Simulation summary

Compound & Case & Functional & Remark & Result \\
\hline
isolated slab with 3 metal-atom layers built from bulk ferroelectric Pca21 HfO$_2$ in the (111) orientation & polar axis ∥ c, double-sided H$_2$O adsorption at 4 per 45 Å² per face & HSE06 on r²SCAN+rVV10 geometries & not checked against measurements; some molecules are loosely bound and turn easily; sensitive to the arrangement of H; the k-mesh can miss a band edge & electron affinity (from the bulk band edge, polarization's positive face) 0.09 eV; electron affinity (from the bulk band edge, polarization's negative face) 2.64 eV \\
a free-standing (112) film of 6 cation layers cut from tetragonal (P42/nmc) ZrO2 & indexed on a 3.6 × 3.6 × 5.2 Å cell, bare, held to its symmetry & one-shot HSE06 on r²SCAN+rVV10 orbitals and geometries & not checked against measurements; keeps its phase only while its symmetry is held; the k-mesh can miss a band edge & electron affinity (from the bulk band edge, mean of both faces) 1.23 eV \\
a free-standing (110) film of 3 cation layers cut from polar orthorhombic (Pca21) Hf0.5Zr0.5O2 & polar axis c, Hf and Zr in alternate planes, bare & one-shot HSE06 on r²SCAN+rVV10 orbitals and geometries & not checked against measurements; it may have no barrier to the lower form; only metastable; the k-mesh can miss a band edge & electron affinity (from the bulk band edge, face with the higher vacuum level) 0.82 eV; electron affinity (from the bulk band edge, face with the lower vacuum level) 0.79 eV \\
unsupported (101) slab of rutile TiO$_2$ (space group P42/mnm) containing 6 cation layers & uncapped, biaxial strain: +2% & HSE06 on r²SCAN+rVV10 geometries & not checked against measurements; the k-mesh can miss a band edge & electron affinity (from the bulk band edge, mean of both faces) 4.11 eV \\